First-principles data

[r²SCAN+rVV10] clean Ru(0001), H2 adsorbed on a full inhibitor layer of 1,3-dimethylimidazol-2-ylidene (bound by IMe → C5H7N2* + ½ H2; 3.8 per nm²), supercell area of 1.57 nm² (remark: this method missed its lab check on layers' densities and losses): ΔE_ads for the molecularly adsorbed state (negative = stable) = -0.06 eV
[optB88-vdW//r²SCAN+rVV10] bare Cu(111), HfCl4 adsorbed on a full inhibitor layer of isopropanol (bound by iPrOH → C3H7O* + ½ H2; 3.4 per nm²), 1.48 nm² cell (remark: not checked against measurements; the adsorbed precursor has a lower state, perhaps behind a barrier): ΔE_ads for the molecularly adsorbed state (negative = stable) = -0.59 eV
[r²SCAN+rVV10] aminated (001) facet of monoclinic HfO2 with bridge sites occupied by NH2 at 3.8 groups/nm² and OH at 3.8 groups/nm², MoO2Cl2 adsorbed on a full inhibitor layer of aniline (bound by aniline + NH2* → C6H6N* + NH3; 3.8 per nm²), supercell area of 1.06 nm² (remark: not checked against measurements; the slab has a lower form): ΔE_ads for the molecularly adsorbed state (negative = stable) = -0.61 eV
[rev-vdW-DF2//r²SCAN+rVV10] clean Mo(110), H2 adsorbed on a full inhibitor layer of N,N-dimethylaniline (bound by PhNMe2 → C8H10N* + ½ H2; 2.0 per nm²), supercell area of 1.54 nm² (remark: r2SCAN+rVV10 missed its lab check on layers' densities and losses): ΔE_ads for the molecularly adsorbed state (negative = stable) = -0.07 eV
[r²SCAN+rVV10] TiN(100) (clean surface), Mo(CO)6 adsorbed on a full inhibitor layer of acetic acid (bound by AcOH → C2H3O2* + ½ H2; 5.6 per nm²), less one molecule per cell,, supercell area of 1.78 nm² (remark: not checked against measurements): ΔE_ads for the molecularly adsorbed state (negative = stable) = -1.02 eV
[r²SCAN+rVV10] O-Co(CO)2*-modified a-SiO2 (4.1 OH per square nanometre), the chemisorbed product of O-H* + CoCp(CO)2 → O-Co(CO)2* + CpH, H2 adsorbed, supercell area of 1.45 nm² (remark: not checked against measurements; one patch of a glass that a learned potential made; the precursor's own reaction is doubtful; the slab has a lower form): ΔE_ads for the molecularly adsorbed state (negative = stable) = -0.04 eV
[RPBE//r²SCAN+rVV10] bare W(110), H2 adsorbed on a full inhibitor layer of octylphosphonic acid (bound by OctPO3H2 → PC8H18O3* + ½ H2; 5.4 per nm²), 1.48 nm² cell (remark: r2SCAN+rVV10 missed its lab check on layers' densities and losses): ΔE_ads for the molecularly adsorbed state (negative = stable) = 0.33 eV